First-principles data

## non-crystalline In-Zn oxide of metal composition In:Zn = 1:3, Zn atom (bonded to 3 O and 1 H; to 4 O without the defect; 1.80 Å from the defect) at interstitial H (charge -1; as H on metal; nearest metals Zn at 1.6 Å, Zn at 1.8 Å, Zn at 1.8 Å, Zn at 2.5 Å and Zn at 3.3 Å)
LAK on r²SCAN geometries results
remark: such values missed their lab check; a learned potential made the glass; usually not the lowest form at this charge
quadrupole coupling C_Q of ⁶⁷Zn: 32.4 MHz